Calculated properties

At the r2SCAN+rVV10 level, (H3O)Cl·H2O (space group P21/c, #14) shows a modulus of elasticity in shear of 8.7 GPa, a Young's modulus of 22.8 GPa, a lateral contraction ratio ν of 0.31, a ρ_calc of 1.59 g/cc, a bulk modulus (K) of 19.3 GPa and an A^U of 0.75. Experimentally, (H3O)Cl·H2O (P21/c) has a density of 1.46 g/cm³ (solid).
At the r2SCAN+U level, V13SrO18 (space group P1, #1) shows a ρ_calc of 5.06 g/cc.
At the r2SCAN+rVV10 level, BiBaBSe4 (space group P21/m, #11) shows a minimum B–Se interatomic distance of 2.05 Å, a minimum Bi–Se interatomic distance of 2.82 Å and a minimum Ba–Se interatomic distance of 3.25 Å.
According to r2SCAN, Fe4TaY (space group F-43m, #216) has a μ_Y of -0.36 μ_B, a μ_Ta of -1.06 μ_B and a μ_Fe of 2.53 μ_B.
At the HSE06 level, Y6P2TeS3 (space group C2/m, #12) shows a computed energy band gap of 0.0 eV.
At the r2SCAN+U level, Sn2Ni2SrO7 (space group I4/mmm, #139) shows an avg. Bader vol. (Sr) of 17.2 Å³, an avg. Bader vol. (Ni) of 8.7 Å³, an avg. Bader vol. (Sn) of 9.3 Å³ and an avg. Bader vol. (O) of 12.8 Å³.
According to r2SCAN+U, CaMnTeO6 (space group P-31c) has a mean local plus induced spin moment per Mn atom of 3 μ_B.
At the r2SCAN level, Ga4PdNi3La2 (space group P-4m2, #115) shows an optical reflectivity R at 450 nm of 49 %, an optical reflectivity R at 550 nm of 55 %, an optical reflectivity R at 633 nm of 60 % and an optical reflectivity R at 650 nm of 60 %.
According to r2SCAN, In3Ag2CuMg3 (space group P-62m, #189) has a per-atom electron population of the occupied In(5p) states of 2.9 and a barycentre of the filled part of the In 5p band referenced to the Fermi energy of -3.12 eV.
At the r2SCAN+rVV10 level, HfInTe2 (space group P-3m1, #164) shows a real relative permittivity (n² − k²) at 633 nm of -0.74 and an Im(ε) at 633 nm of 8.3.
At the r2SCAN level, CrInNa2S4 (space group P2/m, #10) shows a magnetization M of 0.0 μB/atom.
At the r2SCAN+rVV10 level, OsY7Br12 (space group R-3, #148) shows an average Bader charge of Y of 1.78 e, an average Bader charge of Os of -3.27 e and an average Bader charge of Br of -0.77 e.